tetragonal KLi2NbS4 [I-42m, No. 121] / r²SCAN / optical dielectric constant: 4.36 / min ω_opt(Γ): 90 cm-1 / highest zone-centre vibrational frequency including the LO shift: 469 cm-1 / average polar-mode frequency ⟨ω⟩: 173 cm-1
orthorhombic CaHfO3 [Pnma] / r²SCAN / optical dielectric constant: 4.09 / min ω_opt(Γ): 86 cm-1 / highest zone-centre vibrational frequency including the LO shift: 794 cm-1